Compound  Symmetry  Theory  Theoretical band gap [eV]
Mg15ZnGa8P8N32  P1  r²SCANh  3.93